DFT results

With r2SCAN+rVV10, we obtain for a film of α-Al (110) on monoclinic LuTaO4 (010) a shortest distance across of 1.87 Å and an interface dipole of 0.581 eV. With r2SCAN+rVV10, we obtain for a film of face-centered cubic Ag (100) on tetragonal Ga2Te5 (121) a shortest distance across of 2.71 Å and an interface dipole of -0.624 eV.